Simulation summary

Crystal  Space group  Case  Theory  Remark  Result
substitutional N at a site 1.5 Å below the W(100) surface  -  N relaxes off the site  BEEF-vdW on rescaled rev-vdW-DF2 geometries  the same calculation in rev-vdW-DF2 missed its lab check on pure metals; metastable, as a structure with a displaced host atom lies over 1 eV lower  substitution energy (N taken from gaseous NH3 minus 3/2 H2, W returned to solid W) 0.55 eV; segregation energy (from the like site 4.6 Å deep, negative if this site is favored) -2.68 eV
gaseous RuF2(NH2)⁺  -  triplet, cation of: amidodifluororuthenium  ωB97X-D3(BJ)  -  Hirshfeld charge on the Ru atom 1.04 e; Hirshfeld charge on each F atom -0.15 e; Hirshfeld charge on the amido ligand 0.26 e; Hirshfeld spin population on the Ru atom 1.81; Hirshfeld spin population on each F atom 0.15; Hirshfeld spin population on the amido ligand -0.12
H$_3$PO$_4$-assisted hydrolysis of the Si–N bond in the silicon nitride cluster model Si(NH$_2$)$_3$-NH$_2$ in aqueous solution  -  3 further explicit waters, etchant at 1 mol/L, an alternative to the lowest path found, associative path  DLPNO-CCSD(T)/CBS//B3LYP-D4 plus ωB97M-V/SMD solvation  this method missed its lab check; ωB97M-V's Si-N barriers are far below those from measured etch rates  Gibbs energy barrier at 25 °C (largest rise from the reactants or any minimum reached first) 44.3 kJ/mol
non-crystalline Al$_2$O$_3$ layer over a non-crystalline SiO$_2$ underlayer  -  Si atom (bonded to 4 O at 1.59 to 1.64 Å; 6.0 Å into the amorphous SiO2 from the interface) in a stack  HSE06  one small model of the interface  intrinsic-atomic-orbital (IAO) charge of Si (ground state) 1.85 e
amorphous Al2O3  -  reaction Al-O + HBr → Al-Br + H-O of one molecule with one Al-O bond, lowest found in a search over such bonds  r²SCAN on r²SCAN+rVV10 geometries  the same calculation in r2SCAN+rVV10 missed its lab check on reaction energies; a learned potential made the glass; the search is unsure in glasses with a metal; the attacked bond doesn't fully break  reaction energy (from the free gas and the empty glass, negative if favourable) 0.12 eV
tetragonal Hf$_2$Si  I4/mcm  Hf on Si's site paired with one Si vacancy  r²SCAN + transition-state theory with r²SCAN vibrations  this method missed its lab check on diffusion in compounds  log10 of the defect's own diffusion coefficient in cm²/s at 300 °C (along c) -23.2
gas-phase dissociative ionization e⁻ + AlH(iPr) → Al(iPr) + H⁺ + 2 e⁻  -  -  r²SCAN-D4//ωB97X-D3(BJ)  not checked against measurements  thermochemical threshold energy at 0 K 15.85 eV
the gas-phase dissociation AlCl3(thf) → AlCl3 + THF  -  thf: tetrahydrofuran  PBE0-D3(BJ)//ωB97X-D3(BJ)  not checked against measurements  bond dissociation energy at 0 K 1.55 eV
Pb-substituted polar orthorhombic HfO$_2$ with Pb on 9.38% of cation sites and 4.69% of the O sites vacant to compensate it  -  stress-free, one quasi-random Hf29Pb3O61 cell  r²SCAN+rVV10  -  volume per cation site 33.78 Å³; mean polar displacement of the anions from their fluorite sites 0.277 Å
one Mo atom on free-standing graphene with a Stone-Wales defect  -  -  rev-vdW-DF2 on r²SCAN+rVV10 geometries  the same calculation in r2SCAN+rVV10 missed its lab check  binding energy (at its deepest site, against the free atom, positive if bound) 2.34 eV; energy relative to the free atom (at the transition state for passing through) 0.39 eV; energy relative to an adatom on the pristine sheet (at its deepest site) -1.98 eV; energy relative to an adatom on the pristine sheet (at the transition state for passing through) 0.75 eV
amorphous phase of Si$_4$O$_5$N$_2$  -  one He atom, at one cell's bottleneck, in a ring of 8 Si, 3 N and 5 O atoms, centred 1.98 Å from the nearest atom of the undisturbed glass, closest contact He to O 2.21 Å  r²SCAN on r²SCAN+rVV10 geometries  not checked against measurements; a learned potential made the glass  barrier to permeation (highest point of the easiest path through the glass, relative to the free gas) 0.51 eV; barrier to diffusion (highest point of the easiest path through the glass, relative to the lowest site) 0.50 eV
interstitial H in amorphous InGaZnO4 of low density (5.24 g/cm³)  -  charge +1, as a hydroxyl whose O is bonded to Ga at 1.88 Å, In at 2.18 Å, with the next O 2.25 Å from H  r2SCAN  a learned potential made the glass; this method's wavenumbers just missed their lab check  harmonic O-H stretch wavenumber 3692 cm-1; O-H bond length 0.969 Å; Bader charge of H 0.60 e
amorphous In-Ga-Zn oxide (In:Ga:Zn = 4:2:3)  -  O atom (bonded to 3 In; 2.54 Å from the defect) at an O vacancy holding two H (charge +2; as one H on metal and a hydroxyl; the missing O was bonded to 4 In; nearest metals In at 2.1 Å, In at 2.3 Å, In at 2.6 Å, In at 2.6 Å and In at 3.3 Å)  r2SCAN  not checked against measurements; a learned potential made the glass; without the cell's charged background, about 0.2 eV higher per unit of positive charge; with the core hole its sign may differ  initial-state O 1s binding-energy shift (relative to its element's mean in the defect-free film) 0.25 eV; initial-state O 1s binding-energy shift (relative to the same atom without the defect) 0.42 eV
amorphous In-Ga-Zn-O (In:Ga:Zn = 5:1:3)  -  O atom (bonded to 3 In; 2.97 Å from the defect) at an O vacancy holding two H (charge 0; as two H on metals; the missing O was bonded to 3 In and 1 Zn; nearest metals In at 2.0 Å, In at 2.5 Å, Zn at 2.5 Å, In at 2.7 Å and In at 2.8 Å)  LAK on r²SCAN geometries  such values missed their lab check; a learned potential made the glass; includes a lasting rearrangement of the glass  quadrupole coupling C_Q of ¹⁷O 4.22 MHz
a-Ga-Zn-O (cation ratio Ga:Zn = 2:1)  -  nearest metal to an H on metal at an O vacancy holding two H (charge 0)  HSE06 ΔSCF on r²SCAN geometries  not checked against measurements; a learned potential made the glass  core-level Ga 2p binding-energy shift (relative to its element's mean in the defect-free film, mean over 4 sites where that is Ga) 0.15 eV; core-level Ga 2p binding-energy shift (relative to its element's mean in the defect-free film, lowest of 4 sites where that is Ga) 0.06 eV; core-level Ga 2p binding-energy shift (relative to its element's mean in the defect-free film, highest of 4 sites where that is Ga) 0.37 eV; scatter (1σ) of the core-level Ga 2p binding-energy shift (over 4 sites where that is Ga) 0.15 eV
amorphous In-Ga-Zn-O (In:Ga:Zn = 2:1:1)  -  O atom (neighbours Ga at 1.88 Å (which has 4 O), Ga at 2.02 Å (5 O), In at 2.15 Å (6 O), In at 2.40 Å (6 O); 2.6 Å from the defect) at an O vacancy (charge +2; the missing O was bonded to 2 Ga and 1 Zn; nearest metals Zn at 2.0 Å, Ga at 2.2 Å, Ga at 2.3 Å, Ga at 2.5 Å and Ga at 3.3 Å)  HSE06 on r²SCAN geometries  such values missed their lab check; a learned potential made the glass; the sign means little, as η is near 1  quadrupole coupling C_Q of ¹⁷O 2.69 MHz; field-gradient asymmetry η 0.92
reaction Ru(C2H5)(Cp)* → Ru(C2H5)* + (Cp)* on Ru(10-15)  -  -  RPBE//rev-vdW-DF2  this method puts whole depositions too far uphill  reaction energy (each species adsorbed separately) -0.43 eV
rhombohedral Bi$_2$Ge$_3$Te$_6$  R3m  r2SCAN structure  PBEsol + Boltzmann transport with a constant mean free path  not checked against measurements; without dispersion, so weakly bound layers or chains may lie too far apart; it has a gap, or nearly one, in some functional, so may be no metal  transverse orbital magnetoresistance Δρ/ρ (averaged over three axes, with field times mean free path at 100 T nm) 5.0 %; transverse orbital magnetoresistance Δρ/ρ (averaged over three axes, with field times mean free path at 1000 T nm) 110 %; longitudinal orbital magnetoresistance Δρ/ρ (averaged over three axes, with field times mean free path at 100 T nm) 1.5 %; longitudinal orbital magnetoresistance Δρ/ρ (averaged over three axes, with field times mean free path at 1000 T nm) 24 %
hexagonal Ru$_2$B$_3$  P6$_3$/mmc  r2SCAN structure  r²SCAN + spin-orbit coupling + Boltzmann transport with a constant mean free path  the same calculation in r2SCAN missed its lab check; a component's sign depends on the scattering that is assumed  ordinary weak-field Hall coefficient at 295 K (negative if electron-like) (field along a) 3.88 ×10⁻¹⁰ m³/C; ordinary weak-field Hall coefficient at 295 K (negative if electron-like) (field along c) -1.13 ×10⁻¹⁰ m³/C; ordinary weak-field Hall coefficient at 295 K (negative if electron-like) (averaged over directions) 2.21 ×10⁻¹⁰ m³/C
monoclinic HfO2  P21/c  Na on Hf's site, charge -3, no free-carrier scattering, 1e20 defects/cm³  HSE06 (partly with r²SCAN force constants) + T-matrix and Boltzmann transport  the same calculation in r2SCAN missed its lab check on dopants that give free carriers; the host's anharmonic force constants fit less well than usual  mean phonon-defect scattering rate from the mass change alone (1.5 THz) 0.74 ns⁻¹; mean phonon-defect scattering rate from the mass change alone (2 THz) 2.2 ns⁻¹; mean phonon-defect scattering rate from the mass change alone (3 THz) 13 ns⁻¹; mean phonon-defect scattering rate from the mass change alone (4 THz) 37 ns⁻¹; mean phonon-defect scattering rate from the mass change alone (6 THz) 51 ns⁻¹; mean phonon-defect scattering rate from the mass change alone (8 THz) 19 ns⁻¹
the fcc Rh(111) / 4 atomic planes of fcc Al(111) / fcc Rh(111) junction  -  listed from the bottom up, strained by up to 3.2%, close-packed rows parallel, the two leads aligned  r2SCAN  an idealized interface  interlayer spacing (between the lower Rh and the Al) 1.96 Å; shortest Rh-Al distance (between the lower Rh and the Al) 2.51 Å
gas-phase reaction Ti(C5Me5)(OMe)3 + NH3 → Ti(NH2)(OMe)3 + C5Me5H  -  -  r²SCAN-D4//PBE0-D3(BJ)  not checked against measurements  reaction enthalpy at 298 K 72.7 kJ/mol
amorphous In-Ga-Zn-O (In:Ga:Zn = 1:2:1)  -  Ga atom (bonded to 4 O at 1.81 to 1.91 Å), defect-free, quenched sample 1  LAK on r²SCAN geometries  such values missed their lab check; a learned potential made the glass  quadrupole coupling C_Q of ⁷¹Ga 29.5 MHz
isolated neutral P–K atom pair  -  lowest electronic state found, spin-unrestricted  scalar-relativistic r²SCAN  -  expectation value of S² (1 Å apart) 0.00; expectation value of S² (1.1 Å apart) 0.00; expectation value of S² (1.2 Å apart) 0.00; expectation value of S² (1.3 Å apart) 0.00; expectation value of S² (1.4 Å apart) 0.00; expectation value of S² (1.5 Å apart) 0.00